{"formula": "polar orthorhombic (Pca21) Hf₀.₅Zr₀.₅O₂ with La on 3.12% of the cation sites and F on 1.56% of the anion sites", "case": "stress-free, one quasi-random Zr16Hf15LaO63F cell", "xc": "HSE06", "remark": "not checked against measurements", "Hill bulk modulus [GPa]": 207, "Hill shear modulus [GPa]": 108}
{"formula": "vacancy-compensated Cd-doped Pca2₁ ZrO₂, Cd on 9.38% of cation sites and vacancies on 4.69% of O sites", "case": "stress-free, one quasi-random Zr29Cd3O61 cell", "xc": "HSE06", "remark": "not checked against measurements; the polar phase is strongly distorted", "Hill bulk modulus [GPa]": 182, "Hill shear modulus [GPa]": 77}
{"formula": "polar orthorhombic HfO₂ (No. 29) with Al on 6.25% of cation sites, filling adjacent cation planes perpendicular to the b axis one after another, and compensating vacancies on 1.56% of O sites", "case": "stress-free, Hf30Al2O63 cell", "xc": "r2SCAN+rVV10", "remark": "not checked against measurements", "Hill bulk modulus [GPa]": 203, "Hill shear modulus [GPa]": 104}
{"formula": "orthorhombic Pca2_1 ZrO₂ with Gd and Ti on 12.5% and 6.25% of the cation sites and compensating V_O on 3.12% of the O sites", "case": "stress-free, one quasi-random Zr26Gd4Ti2O62 cell", "xc": "r²SCAN", "remark": "not checked against measurements; the polar phase is strongly distorted", "Hill bulk modulus [GPa]": 198, "Hill shear modulus [GPa]": 86}
{"formula": "vacancy-compensated Sc-doped Pca2₁ Hf₀.₅Zr₀.₅O₂, Sc on 6.25% of cation sites and vacancies on 1.56% of O sites", "case": "stress-free, one quasi-random Hf15Zr15Sc2O63 cell", "xc": "PBEsol", "remark": "not checked against measurements", "Hill bulk modulus [GPa]": 211, "Hill shear modulus [GPa]": 102}
{"formula": "ZrO₂ (Pca2₁) doped with Ce at 12.5% of the cation sublattice", "case": "stress-free, one quasi-random Zr28Ce4O64 cell", "xc": "PBEsol", "remark": "not checked against measurements", "Hill bulk modulus [GPa]": 205, "Hill shear modulus [GPa]": 94}
{"formula": "lanthanum and aluminum co-doped monoclinic Hf₀.₅Zr₀.₅O₂ (P21/c) on 3.12% and 3.12% of cation sites respectively, with 1.56% of O sites vacant for charge compensation", "case": "stress-free, one quasi-random Hf15Zr15LaAlO63 cell", "xc": "r2SCAN+rVV10", "remark": "not checked against measurements", "Hill bulk modulus [GPa]": 186, "Hill shear modulus [GPa]": 91}
{"formula": "Hf₀.₅Zr₀.₅O₂:Sn (polar orthorhombic, Pca2_1) with Sn on 6.25% of cation sites and 1.56% of O sites vacant, the vacancies uncompensated", "case": "stress-free, one quasi-random Hf15Zr15Sn2O63 cell", "xc": "PBEsol", "remark": "not checked against measurements", "Hill bulk modulus [GPa]": 194, "Hill shear modulus [GPa]": 101}
{"formula": "polar orthorhombic (Pca21) HfO2 with Si on 3.12% of the cation sites and Ti on 3.12% of the cation sites", "case": "stress-free, one quasi-random Hf30SiTiO64 cell", "xc": "PBEsol", "remark": "not checked against measurements", "Hill bulk modulus [GPa]": 182, "Hill shear modulus [GPa]": 97}
{"formula": "tetragonal (P42/nmc) ZrO2 with Y on 3.12% of the cation sites, Sc on 3.12% of the cation sites and compensating vacancies on 1.56% of the O sites", "case": "stress-free, one quasi-random Zr30YScO63 cell", "xc": "r2SCAN+rVV10", "remark": "not checked against measurements", "Hill bulk modulus [GPa]": 189, "Hill shear modulus [GPa]": 73}
{"formula": "polar orthorhombic (Pca21) ZrO₂", "case": "stress-free", "xc": "PBEsol", "remark": "not checked against measurements", "Hill bulk modulus [GPa]": 208, "Hill shear modulus [GPa]": 104}
{"formula": "ZrO₂ (Pca2₁) doped with Ce at 9.38% of the cation sublattice", "case": "stress-free, one quasi-random Zr29Ce3O64 cell", "xc": "r²SCAN", "remark": "not checked against measurements", "Hill bulk modulus [GPa]": 202, "Hill shear modulus [GPa]": 99}
{"formula": "m-phase Hf₀.₅Zr₀.₅O₂ (P21/c) with a cerium content of 9.38% of all cations", "case": "stress-free, one quasi-random Zr15Hf14Ce3O64 cell", "xc": "r2SCAN+rVV10", "remark": "not checked against measurements", "Hill bulk modulus [GPa]": 158, "Hill shear modulus [GPa]": 85}
{"formula": "vacancy-compensated Fe-doped Pca2₁ HfO₂, Fe on 18.8% of cation sites and vacancies on 4.69% of O sites", "case": "stress-free, one quasi-random Hf26Fe6O61 cell", "xc": "HSE06", "remark": "not checked against measurements", "Hill bulk modulus [GPa]": 164, "Hill shear modulus [GPa]": 82}
{"formula": "orthorhombic Pca2_1 Hf₀.₅Zr₀.₅O₂ with Al and Ga on 3.12% and 3.12% of the cation sites and compensating V_O on 1.56% of the O sites", "case": "stress-free, one quasi-random Hf15Zr15AlGaO63 cell", "xc": "HSE06", "remark": "not checked against measurements", "Hill bulk modulus [GPa]": 195, "Hill shear modulus [GPa]": 91}
{"formula": "polar orthorhombic (Pca21) Hf0.5Zr0.5O2 with Sm on 6.25% of the cation sites and compensating vacancies on 1.56% of the O sites", "case": "stress-free, one quasi-random Hf15Zr15Sm2O63 cell", "xc": "PBEsol", "remark": "not checked against measurements", "Hill bulk modulus [GPa]": 204, "Hill shear modulus [GPa]": 98}
{"formula": "vacancy-compensated Yb-doped Pca2₁ Hf₀.₅Zr₀.₅O₂, Yb on 6.25% of cation sites and vacancies on 1.56% of O sites", "case": "stress-free, one quasi-random Hf15Zr15Yb2O63 cell", "xc": "LDA", "remark": "not checked against measurements", "Hill bulk modulus [GPa]": 227, "Hill shear modulus [GPa]": 106}
{"formula": "polar orthorhombic (Pca21) ZrO2 with Y on 6.25% of the cation sites, Gd on 6.25% of the cation sites and compensating vacancies on 3.12% of the O sites", "case": "stress-free, one quasi-random Zr28Y2Gd2O62 cell", "xc": "r²SCAN", "remark": "not checked against measurements; a more distorted form of the stress-free polar phase is lower", "Hill bulk modulus [GPa]": 200, "Hill shear modulus [GPa]": 88}
{"formula": "orthorhombic Pca2_1 ZrO₂ with La and Al on 3.12% and 3.12% of the cation sites and compensating V_O on 1.56% of the O sites", "case": "stress-free, one quasi-random Zr30LaAlO63 cell", "xc": "HSE06", "remark": "not checked against measurements", "Hill bulk modulus [GPa]": 191, "Hill shear modulus [GPa]": 101}
{"formula": "vacancy-compensated Sr-doped Pca2₁ Hf₀.₇₅Zr₀.₂₅O₂, Sr on 3.12% of cation sites and vacancies on 1.56% of O sites", "case": "stress-free, one quasi-random Hf23Zr8SrO63 cell", "xc": "r²SCAN", "remark": "not checked against measurements", "Hill bulk modulus [GPa]": 207, "Hill shear modulus [GPa]": 107}
{"formula": "polar orthorhombic (Pca21) HfO₂ with Mg on 6.25% of the cation sites and Ta on 12.5% of the cation sites", "case": "stress-free, one quasi-random Hf26Ta4Mg2O64 cell", "xc": "r²SCAN", "remark": "not checked against measurements", "Hill bulk modulus [GPa]": 198, "Hill shear modulus [GPa]": 109}
{"formula": "polar orthorhombic (Pca21) HfO2 with Sr on 3.12% of the cation sites and compensating vacancies on 1.56% of the O sites", "case": "stress-free, one quasi-random Hf31SrO63 cell", "xc": "HSE06", "remark": "not checked against measurements", "Hill bulk modulus [GPa]": 209, "Hill shear modulus [GPa]": 110}
{"formula": "polar orthorhombic (Pca21) ZrO2 with Co on 9.38% of the cation sites and compensating vacancies on 4.69% of the O sites", "case": "stress-free, one quasi-random Zr29Co3O61 cell", "xc": "r²SCAN", "remark": "not checked against measurements", "Hill bulk modulus [GPa]": 195, "Hill shear modulus [GPa]": 83}
{"formula": "P21/c Hf₀.₅Zr₀.₅O₂ with 6.25% of the cations replaced by Al and 3.12% by W", "case": "stress-free, one quasi-random Zr15Hf14Al2WO64 cell", "xc": "r2SCAN+rVV10", "remark": "not checked against measurements", "Hill bulk modulus [GPa]": 192, "Hill shear modulus [GPa]": 89}